Computed values

low-density a-InGaZnO₄ model with ρ = 5.53 g·cm⁻³, O atom (bonded to 2 In and 1 Ga; 2.74 Å from the defect) at interstitial H (charge -1; as H on metal; nearest metals In at 1.8 Å, In at 2.1 Å, Zn at 2.9 Å, In at 3.4 Å and In at 3.5 Å) | r²SCAN (remark: not checked against measurements; a learned potential made the glass; usually not the lowest form at this charge; without the cell's charged background, about 0.2 eV higher per unit of positive charge; with the core hole its sign may differ) | O 1s BE shift (initial state only) vs. mean O BE of the defect-free film: -0.49 eV | ΔEB(O 1s, initial state) with respect to the same site in the defect-free cell: -0.25 eV